crystal & symmetry & experiment & method & remark & E$_{f}$ [eV atom⁻¹] \\
\hline
hexagonal dipalladium silicide & P$\bar{6}$2m, #189 & formation enthalpy = -240 kJ/mol (298 K) & optB86b-vdW & doubtful: it includes the strain energy of another functional's geometry & -0.67 \\
tetragonal Y$_{3}$IrNi$_{2}$ & P4/mmm, #123 & - & BEEF-vdW & - & -0.57 \\
tetragonal Ga$_{4}$AlAs$_{5}$ & I$\bar{4}$, #82 & - & LDA & - & -0.36 \\
TaGa2 & P4/mmm & - & PET-OMat-S (machine-learned potential) & - & -0.06 \\
monoclinic PbSe$_{2}$O$_{6}$ & P2$_{1}$/c, #14 & - & PBEsol+D3(BJ) & - & -0.88 \\
tetragonal BaPd$_{2}$Ag$_{4}$ & I4/mmm, #139 & - & r2SCAN & - & -0.20 \\
Hf2TaSe4Te2 & P3m1 & - & RPA@r2SCAN & - & -1.08 \\
NaIrTe2 & P-3m1 & - & PET-OMAD-S (machine-learned potential) & - & -0.44 \\
Ta2VCo3 & R-3m & - & HSE06 & - & 0.05 \\
chalcopyrite silver aluminum ditelluride & - & - & PET-OMat-S (machine-learned potential) & - & -0.37 \\
tetragonal Co$_{3}$RuPd$_{4}$Si$_{4}$ & I$\bar{4}$2m, #121 & - & HSE06 & - & -0.56 \\
CsBaIrH6 & F-43m & - & HSE06 & doubtful: it includes the strain energy of another functional's geometry & -0.58 \\
YAgTe2 & P-3m1 & - & SCAN & - & -1.02 \\
MgHg3SeTe3 & R3m & - & r2SCAN+D3(BJ)-ATM & - & -0.39 \\
rhombohedral SiBiTe$_{3}$ & R$\bar{3}$, #148 & - & r2SCAN+D3(BJ) & - & -0.22 \\
TaW2MoP4 & Pmm2 & - & HSE06 & doubtful: it includes the strain energy of another functional's geometry & -0.67 \\